| formula | symmetry | theory | result |
|---|---|---|---|
| PbMnInBr5 | C2/c | r2SCAN+U+rVV10 | mean atomic volume 35.3 Å³ per atom |
| Sc2RuGa | #123 | r²SCAN | σ_abs/V for a small spherical nanoparticle in water at λ = 400–700 nm 13 μm²/μm³; σ_abs/V for a small spherical nanoparticle in water at λ = 700–1350 nm 5.4 μm²/μm³ |
| CaNi2In5 | #71 | r²SCAN | L* 79; CIE a* 4; CIELAB b* -3; chroma in the CIE L*a*b* colour space 5 |
| Y2V2O7 | #2 | r2SCAN+U | spontaneous magnetization 0.15 T |
| Gd(SH)S | #11 | r²SCAN | normalized first moment of the occupied S 3p projected density of states about the VBM -1.94 eV |
| ZrIrCu | #63 | r²SCAN | L* 78; CIE a* 2; CIELAB b* 3; chroma in the CIE L*a*b* colour space 4 |
| ScZrTaO6 | #102 | r²SCAN | calculated minimum vertical gap between the valence and conduction bands 3.93 eV; calculated band gap including spin-orbit coupling 3.80 eV |
| Cs2WS4 | #62 | r2SCAN+rVV10 shifted to the HSE06 gap | E_onset (direct absorption, α = 1/μm) 3.08 eV; calculated absorption threshold measured from the band-gap energy 0.08 eV; E_onset (direct absorption, α = 10/μm) 3.24 eV; direct absorption coefficient at 589 nm 0.00 per μm; maximum theoretical PV efficiency for a 0.5-micrometer-thick absorber (direct absorption only) 3.8 % |
| BaBeTiO4 | #8 | r²SCAN | mean atomic volume 15.2 Å³ per atom |
| SbS8Cl3 | #2 | r2SCAN+rVV10 | electron DOS effective mass 4.1 m_0; effective density of states in the conduction band at 300 K 2.1e+20 per cm³; energy separation to the next conduction band 0.03 eV; valence-band hole effective mass 2.4 m_0; hole density-of-states effective mass 5.6 m_0; hole effective density of states (Nv) at 300 K 3.3e+20 per cm³ |
| RbCeAuSe3 | Cmcm | r2SCAN+rVV10 | normalized first moment of the occupied Au 5d projected density of states about the VBM -3.64 eV; n(Se 4p) per atom summed over filled states 4.6; normalized first moment of the occupied Se 4p projected density of states about the VBM -2.16 eV |
| SmCrS3 | Pnma | r²SCAN | compression modulus 96 GPa |
| CoNi3Ir2 | Fddd | r²SCAN | n(Co 3d) per atom summed over filled states 7.7; cobalt 3d band centre (filled states only, Fermi level at zero) -2.80 eV; n(Ni 3d) per atom summed over filled states 8.7; nickel 3d band centre (filled states only, Fermi level at zero) -2.28 eV; n(Ir 5d) per atom summed over filled states 8.0; iridium 5d band centre (filled states only, Fermi level at zero) -3.64 eV |
| Na3LiNp2N6 | C2/m | HSE | calculated minimum vertical gap between the valence and conduction bands 2.22 eV; calculated band gap including spin-orbit coupling 1.66 eV; calculated E_g^dir (with SOC) 1.73 eV |
| YIr4Si2 | #136 | r²SCAN | shortest Ir–Si distance 2.42 Å; shortest Y–Si distance 2.91 Å |
| Hf2ZrNi4Sb4 | #121 | r²SCAN | mean atomic volume 19.9 Å³ per atom |
| Hf2TiIrAu2Al3 | Amm2 | r²SCAN | imaginary part of the interband dielectric function at 3 eV 12; imaginary part of the interband dielectric function at 5 eV 8.9 |
| La3Pd2Cu3 | #63 | r²SCAN | L* 74; CIE a* 7; CIELAB b* 3; chroma in the CIE L*a*b* colour space 7 |
| Nb2CuGa3 | #194 | r²SCAN | formation energy from the elements -0.39 eV per atom |
| CaTi2S4 | #12 | r²SCAN | resistivity–mean free path product along the worst axis 195 ×10⁻¹⁶ Ω m²; degree of transport spin polarisation 100 % |
| γ0-Li2MgSiO4 | - | r2SCAN shifted to the HSE06 gap | zero-frequency electronic refractive index 1.57; high-frequency relative permittivity 2.48; refractive index at a wavelength of 589 nm 1.59; long-wavelength birefringence 0.007; birefringence value (Δn) at λ = 589 nm 0.007; Abbe number (ν_d) 71 |
| TlPbFeF6 | #143 | r2SCAN+U | shortest Fe–F distance 1.93 Å; shortest Pb–F distance 2.41 Å; shortest Tl–F distance 2.73 Å |
| V3NiGa4 | #31 | r²SCAN | n(V 3d) per atom summed over filled states 4.0; vanadium 3d band centre (filled states only, Fermi level at zero) -1.61 eV; n(Ni 3d) per atom summed over filled states 8.9; nickel 3d band centre (filled states only, Fermi level at zero) -1.89 eV; n(Ga 4s) per atom summed over filled states 1.1; gallium 4s band centre (filled states only, Fermi level at zero) -7.08 eV |
| V4Mo2Al3 | C2/m | r²SCAN | free-carrier plasma frequency 2.24 eV; root-mean-square Fermi velocity 1.84 ×10⁵ m/s; ρ_0λ product 20.4 ×10⁻¹⁶ Ω m²; smallest principal plasma frequency 1.84 eV; plasma frequency along the direction where it is highest 2.44 eV; ρλ along the most favorable axis 18.3 ×10⁻¹⁶ Ω m² |